First-principles data

| crystal | symmetry | system | method | result |
|---|---|---|---|---|
| Ge5Si | C2 | neutral interstitial copper (Cu(i)), 48 atoms per supercell | r²SCAN | largest host-atom relaxation distance 0.324 angstrom |
| CsP2H3O6 | P-1 | neutral missing oxygen atom (V(O)) (site 2 of 6), 24 atoms per supercell | HSE06 | calculated largest gap near EF 6.492 eV; calculated E_gap (HOMO-LUMO) 6.492 eV |